CrMn3Te4 (C2/m) / DFT-LDA / electronic DOS g(EF) 0.590 states/eV per atom / degree of spin polarisation around EF -41.93 % / maximum spin magnetic moment on a single atom 3.080 Bohr magnetons
AlB2-type BaGa2 (P6/mmm) / GGA-PBEsol / electronic DOS g(EF) 0.777 states/eV per atom / average vF 2.772 10⁵ m/s
NaScBi2As2 (Pm), on the lattice of NaScBi2Sb2 / GGA-PBE (remark: doubtful) / electronic DOS g(EF) 0.567 states/eV per atom
TiWAl (P-6m2), at 7.5 GPa / RPBE / electronic DOS g(EF) 0.448 states/eV per atom / average vF 5.047 10⁵ m/s
Cr2AsBr (P3m1), at 4 GPa / r²SCAN / electronic DOS g(EF) 0.431 states/eV per atom / average vF 3.456 10⁵ m/s / degree of spin polarisation around EF 6.92 % / maximum spin magnetic moment on a single atom 3.049 Bohr magnetons
ordered Hf0.5Ti0.5N (P4/mmm) / RPBE / electronic DOS g(EF) 0.429 states/eV per atom / average vF 7.171 10⁵ m/s
hexagonal PtSn / GGA-PBEsol / electronic DOS g(EF) 0.368 states/eV per atom / average vF 9.801 10⁵ m/s
MnFePt6 (P4/mmm), +1.5% biaxial strain in the (100) plane / WC / electronic DOS g(EF) 0.780 states/eV per atom / maximum spin magnetic moment on a single atom 3.653 Bohr magnetons